Computed values

Crystal, Symmetry, Case, Functional, Remark, Ionization potential [eV]
Ba3Cu2O5 (010), "Immm, No. 71", d_slab = 6.1 Å, HSE12s+SOC, doubtful: this k-mesh is coarse for a metal, 3.88
InAlS2Se, Cmc21, "sheet, 1 layer", SCAN+rVV10, -, 7.02
cadmium metagermanate (001), "C2/c, No. 15", d_slab = 7.9 Å, PBEsol+D3(BJ), -, 6.56
Ba2Si, Pnma, "(001) surface, 10.0 Å film", WC, -, 2.04
Hg3MgTe4 (11-20), "R3m, No. 160", d_slab = 6.9 Å, HSE06 hybrid DFT, -, 5.49
Al4AsN2P (11-20), "P3m1, No. 156", d_slab = 7.0 Å, HSE06 hybrid DFT, -, 5.52
BeS2Zn, -, "(11-20)-oriented slab, ~7 Å thick ({110} of the parent cubic lattice), outermost S replaced by Se", DFT-LDA, -, 6.37
cadmium stannate (010), "C2/m, No. 12", d_slab = 8.2 Å, HISS+SOC, -, 7.04
Al2AsBi, I-42d, "(110) surface, 8.5 Å film", TPSS, -, 4.80
C2N2H5Cl, "Cmc21, No. 36", "two-dimensional structure, 1-layer slab", r2SCAN+D3(BJ), doubtful, 7.52
CaPS3, -, "Se substituting for P in a sheet, 1 in 6", r2SCAN meta-GGA, doubtful: the cell's symmetry or starting geometry may have kept it from a lower structure, 6.19
magnesium cyanamide, -, "(11-20)-oriented slab, t ≈ 8 Å, outermost Mg atoms replaced with Zn", GGA-PBEsol, -, 5.73
AsDyORu (100), "P4/nmm, No. 129", d_slab = 4.0 Å, r2SCAN meta-GGA, -, 4.32
CaPb2Te3 (010), "Immm, No. 71", d_slab = 12.8 Å, DFT-LDA, -, 4.85
mercuric bromide, "P-3m1, No. 164", "two-dimensional structure, 2-layer-thick film", r2SCAN+rVV10, -, 7.28
Br2Po2Th (001), "C2/m, No. 12", d_slab = 13.5 Å, BEEF-vdW, -, 5.06
Se10Sn2Ti2Zr, "C2/m, No. 12", "two-dimensional structure, 1-layer slab", DFT-LDA, -, 5.73
KNa4I5, I4/mmm, "(100) surface, 9.3 Å film", r2SCAN meta-GGA, -, 5.74
Mg2Nb2O7, C2/m, "(010) surface, 8.7 Å film", GGA-PBEsol, -, 7.11
KLiSbTl (11-20), "R3m, No. 160", d_slab = 4.7 Å, r2SCAN meta-GGA, -, 3.82
SScSe (100), "P-1, No. 2", d_slab = 11.2 Å, GGA-PBEsol, -, 4.60
Mo2SSe2Te, -, "phosphorus replacing selenium (site 2 of 2) in a sheet, 1/12 substitution", r2SCAN+D3(BJ)-ATM, doubtful, 4.99
Al2In2NP3 (11-20), "P3m1, No. 156", d_slab = 7.7 Å, GGA-PBEsol, -, 5.46
AsKLi2 (11-20), "R-3m, No. 166", d_slab = 11.0 Å, MS2, -, 3.69
Ga2N7Sc5 (001), "C2/m, No. 12", d_slab = 13.7 Å, r2SCAN+SOC, -, 3.75
molybdenum ditelluride, -, "aluminum replacing molybdenum in a sheet, x_Al = 6.25%", HSE06 hybrid DFT, -, 5.22
MgSiTe4Tl2 (100), "I-42m, No. 121", d_slab = 12.5 Å, GGA-PBEsol, -, 5.29
I2O4Pb3Te (010), "Amm2, No. 38", d_slab = 8.6 Å, r2SCAN+rVV10, -, 6.17
Se3TeZr2, "Cc, No. 9", "two-dimensional structure, 1-layer slab", r2SCAN+D3(BJ), -, 5.52
CsHIF7, P-1, "(010) surface, 15.5 Å film", r2SCAN+SOC, -, 8.43
Rh2O3, Pbcn, "(100) surface, 14.5 Å film", r2SCAN meta-GGA, -, 4.82
Hf2S2Se4Ti, -, two-dimensional structure, r2SCAN meta-GGA, -, 5.90